[PBE0-D3(BJ)/SMD//B3LYP-D4] aqueous-phase scission of the Si-O linkage by HF with H3O⁺ in the Si(CH3)(OH)2-OH cluster representing a low-κ organosilicate dielectric, 3 further explicit waters, etchant at 1 mol/L, its parts already together, associative path (remark: this method missed its lab check): Gibbs energy of the reactant complex relative to the separated reactants (25 °C) = 16.2 kJ/mol, Gibbs energy of the first transition state relative to the separated reactants (Si-F forms and 3 H transfers, 25 °C) = 66.8 kJ/mol, Gibbs energy of the first intermediate relative to the separated reactants (adduct, 25 °C) = 27.5 kJ/mol, Gibbs energy of the second intermediate relative to the separated reactants (adduct, 25 °C) = 27.2 kJ/mol, Gibbs energy of the product complex relative to the separated reactants (25 °C) = -8.1 kJ/mol